* Ac2MgO4 (I4/mmm): DFT-HSE06 volume 14.5 Å³/atom
* MgIr8 (I4/mmm), wavelength: 633, thickness: 10: PBEsol, from the optical spectrum free-carrier plasma frequency ω_p 4.02 eV
* Cs2GeV2O8 (P-3): r2SCAN+rVV10 volume 17.9 Å³/atom
* Ba2Ag2Te3 (R-3m): G₀W₀@r2SCAN, before the exciton computed QP gap E_g (G₀W₀, no e–h interaction) 2.33 eV
* Bi2O2(TeO3) (Aem2): DFT-r2SCAN ion-clamped dielectric constant 5.10
* Ga3IrSeS2 (Cm): r2SCAN+rVV10 magnetic moment 0.00 μ_B/atom
* Li3CoF5 (P2_1): a learned potential, Reuss's bound at 300 K, on a structure that the potential relaxed and DFT didn't MLIP-predicted bulk modulus (Reuss average) at room temperature 63 GPa
* ThRu2SiC (Cmcm), wavelength: 450, thickness: 10: DFT-PBEsol metric chroma (C*) 1, solar absorptivity of a planar surface 45 %, luminous transmittance in daylight (10 nm film) 20 %, spectral width of the hyperbolic region 0.00 eV, absolute reflectance anisotropy between polarizations at 450 nm 12 points
* CsInF4 (P4/mmm): DFT-r2SCAN ion-clamped dielectric constant 2.17, frequency of the softest optical mode at the Brillouin-zone center 31 cm-1, frequency of the highest optical mode at the Γ point (LO–TO splitting included) 575 cm-1
* Mg4As2Se (Fd-3m): r2SCAN+rVV10 theoretical density 3.18 g cm⁻³, atomization energy per atom 3.19 eV atom⁻¹
* BiMgI2 (R-3m): rev-vdW-DF2 theoretical density 5.59 g cm⁻³, decomposition energy (negative if stable) 39 meV/atom
* CdSb2S3Br2 (P-3m1): r2SCAN+rVV10 hole effective mass in the heaviest direction 37.94 m0, splitting between the top two valence bands at the VBM 1.11 eV, minimum CB to CB+1 separation ΔE_min around the CBM 0.87 eV, closest approach in energy of the top valence band to the next lower band around the VBM 0.38 eV, mean conduction-band effective mass parallel to the layers 0.17 m0